When LiYbNb2O6F in I-4m2 is calculated with DFT (r2SCAN), the reflectance (λ = 450 nm) is 11 %, the reflectance (λ = 550 nm) is 9 %, the reflectance (λ = 633 nm) is 9 % and the reflectance (λ = 650 nm) is 9 %. When rhombohedral Ni₃Sn₂ in R3̄m, no. 166 is calculated with DFT (r2SCAN), the average Bader charge of Ni is -0.27 e and the average Bader charge of Sn is 0.40 e. When orthorhombic Mg₁₄NiGa in Amm2, no. 38 is calculated with DFT (r2SCAN), the interband contribution to ε_2 at 0.5 eV is 129, the interband contribution to ε_2 at 0.75 eV is 87, the interband contribution to ε_2 at 1 eV is 72, the interband contribution to ε_2 at 1.25 eV is 61, the interband contribution to ε_2 at 1.5 eV is 42 and the interband contribution to ε_2 at 2 eV is 18. We ran DFT (r2SCAN) on monoclinic RhZnAl₃ in P2₁/c, no. 14 and found that its interband contribution to ε_2 at 0.5 eV is 9.9, its interband contribution to ε_2 at 0.75 eV is 24, its interband contribution to ε_2 at 1 eV is 28, its interband contribution to ε_2 at 1.25 eV is 29, its interband contribution to ε_2 at 1.5 eV is 24 and its interband contribution to ε_2 at 2 eV is 27. We ran r2SCAN+rVV10 on CsCdBi in P4/nmm and found that its wavelength of the dip in R(λ) is 430 nm and its reflectance R(λ_dip) is 41 %. When monoclinic Rb₃DyBi₂S₆ in C2/m, no. 12 is calculated with r2SCAN+rVV10, the minimum dysprosium–sulfur bond distance d_min is 2.77 Å, the minimum bismuth–sulfur bond distance d_min is 2.84 Å and the minimum rubidium–sulfur bond distance d_min is 3.28 Å. When CuSeO3 in P21/m is calculated with r2SCAN+U+rVV10, the minimum selenium–oxygen bond distance d_min is 1.70 Å and the minimum copper–oxygen bond distance d_min is 1.93 Å. When tetragonal Sr₂Pb₃ in P4/mbm, no. 127 is calculated with DFT (r2SCAN), the average Bader charge of Sr is 1.35 e and the average Bader charge of Pb is -0.90 e. We ran r2SCAN+rVV10 on monoclinic Na₅USe₅ in C2/m, no. 12 and found that its electron effective mass m_e* along the b direction is 1.8 m0 and its electron mass 18° off the [101] direction is 17 m0. When orthorhombic SrIrAl in Pbcm, no. 57 is calculated with DFT (r2SCAN), the interband contribution to ε_2 at 0.5 eV is 57, the interband contribution to ε_2 at 0.75 eV is 28, the interband contribution to ε_2 at 1 eV is 20, the interband contribution to ε_2 at 1.25 eV is 19, the interband contribution to ε_2 at 1.5 eV is 17 and the interband contribution to ε_2 at 2 eV is 19. When hannebachite (Ca₂(SO₃)₂·H₂O) is calculated with DFT (r2SCAN), the magnitude of C_Q(H) is 0.242 MHz, the highest-frequency H NQR line is 0.188 MHz, the V_zz(S) is -19.7 ×10²¹ V/m², the EFG asymmetry parameter η at the S site is 0.03, the magnitude of C_Q(S) is 33.0 MHz and the highest-frequency S NQR line is 16.5 MHz. We ran DFT (r2SCAN) on monoclinic ordered Mg₀.₅Cd₀.₅Br₂ in C2/m, no. 12 and found that its r²SCAN energy gap without spin-orbit interaction is 3.77 eV. When NaAm3TaO6 in R-3c is calculated with DFT (r2SCAN), the average Bader charge of Na is 0.85 e, the average Bader charge of Am is 1.58 e, the average Bader charge of Ta is 2.75 e and the average Bader charge of O is -1.39 e. We ran r2SCAN+U on monoclinic CrOF in P2₁/c, no. 14 and found that its ratio of bulk modulus to shear modulus is 2.09, its longitudinal wave speed c_L is 7.62 km/s, its speed of sound (transverse waves) is 4.12 km/s, its mean sound speed is 4.60 km/s, its Debye temperature θ_D is 627 K and its lower limit of lattice thermal conductivity is 1.9 W m-1 K-1. We ran DFT (r2SCAN) on MgIr2Zn6 in R-3m and found that its average Bader charge of Mg is 1.59 e, its average Bader charge of Ir is -1.18 e and its average Bader charge of Zn is 0.13 e. We ran DFT (r2SCAN) on trigonal SrMg₂Au₂In in P3̄m1, no. 164 and found that its minimum magnesium–gold bond distance d_min is 2.73 Å, its minimum magnesium–indium bond distance d_min is 2.99 Å and its minimum strontium–gold bond distance d_min is 3.41 Å. We ran DFT (r2SCAN) on hexagonal IrNb₃Te₆ in P6₃22, no. 182 and found that its volume-normalized absorption cross section of a small nanosphere in water (400–700 nm) is 11 μm²/μm³ and its volume-normalized absorption cross section of a small nanosphere in water (700–1350 nm) is 4.4 μm²/μm³. When orthorhombic V₃Rh₂Ir in Cmmm, no. 65 is calculated with DFT (r2SCAN), the single-crystal elastic constant C11 is 317 GPa, the single-crystal elastic constant C12 is 196 GPa, the single-crystal elastic constant C13 is 183 GPa, the single-crystal elastic constant C22 is 296 GPa, the single-crystal elastic constant C23 is 175 GPa and the single-crystal elastic constant C33 is 394 GPa. When tetragonal Sc₅Zn₄Al in P4/mmm, no. 123 is calculated with DFT (r2SCAN), the ρ × λ (worst axis) is 19.9 ×10⁻¹⁶ Ω m². When monoclinic La₂Pd₂Si in C2/c, no. 15 is calculated with DFT (r2SCAN), the CIELAB lightness is 77, the redness (a*) is -1, the CIELAB b* is 8 and the metric chroma C*_ab is 8. We ran DFT (r2SCAN) on orthorhombic Au₂PbBi in Amm2, no. 38 and found that its N_5d(E_F) of Au in states/(eV·Au atom) is 0.094, its N_6s(E_F) of Pb in states/(eV·Pb atom) is 0.051, its N_6p(E_F) of Pb in states/(eV·Pb atom) is 0.52, its N_6s(E_F) of Bi in states/(eV·Bi atom) is 0.027 and its N_6p(E_F) of Bi in states/(eV·Bi atom) is 0.61. We ran DFT (r2SCAN) on La3Pd2Sn4 in C2/m and found that its ρ × λ (worst axis) is 40.0 ×10⁻¹⁶ Ω m². We ran hybrid DFT (HSE06) on PtZnSn in F-43m and found that its theoretical band gap is 0.00 eV. When hexagonal SrPt₂Si in P6₂22, no. 180 is calculated with DFT (r2SCAN), the K_0 is 120 GPa. We ran DFT (r2SCAN) on tetragonal Sr₂Pt₄AgGa₃ in P4̄m2, no. 115 and found that its N(E_F) including spin-orbit coupling is 0.42 per eV per atom. When monoclinic Ca₃SmSb₃ in Cc, no. 9 is calculated with r2SCAN+rVV10, the hole effective mass along the b axis is 0.22 m0, the hole effective mass at 2° from the normal to the ab plane is 0.28 m0 and the hole effective mass at 2° from the a axis is 0.33 m0. We ran DFT (r2SCAN) on TiFeIr2 in P4/mmm and found that its volumetric mass density is 14.5 g/cm³. We ran DFT (r2SCAN) on orthorhombic Mn₃Ta₂S₈ in Pbam, no. 55 and found that its plasma frequency is 0.79 eV, its Fermi-surface rms average of v_F is 1.47 ×10⁵ m/s, its electrical resistivity times electron MFP is 135 ×10⁻¹⁶ Ω m², its lowest plasma frequency ω_p is 0.31 eV, its maximum plasma frequency is 1.17 eV and its ρ × λ (best axis) is 76.6 ×10⁻¹⁶ Ω m². When monoclinic C₁₃H₁₄FNO₇S in P2₁, no. 4 is calculated with r2SCAN+rVV10, the electron DOS mass m_de is 8.6 m0, the effective conduction band density of states (300 K) is 6.3e+20 per cm³, the spacing of the two lowest CBs is 0.00 eV, the m_h* is 48 m0, the m*_DOS,h is 16 m0 and the effective density of states in the valence band at 300 K is 1.5e+21 per cm³. We ran DFT (r2SCAN) on monoclinic Ba₂Ni₂Ga in C2/c, no. 15 and found that its interband contribution to ε_2 at 0.5 eV is 72, its interband contribution to ε_2 at 0.75 eV is 41, its interband contribution to ε_2 at 1 eV is 23, its interband contribution to ε_2 at 1.25 eV is 21, its interband contribution to ε_2 at 1.5 eV is 20 and its interband contribution to ε_2 at 2 eV is 15. When trigonal KNaNbCl₆ in P3̄1c, no. 163 is calculated with r2SCAN+rVV10, the minimum niobium–chlorine bond distance d_min is 2.43 Å, the minimum sodium–chlorine bond distance d_min is 2.76 Å and the minimum potassium–chlorine bond distance d_min is 3.07 Å. We ran DFT (r2SCAN) on orthorhombic Mg₅MnRh₆ in Cmmm, no. 65 and found that its n(Mn 3d) per atom summed over filled states is 5.5, its centre of gravity of the occupied Mn 3d states with respect to the Fermi energy is -2.72 eV, its n(Rh 4d) per atom summed over filled states is 8.8 and its centre of gravity of the occupied Rh 4d states with respect to the Fermi energy is -1.94 eV.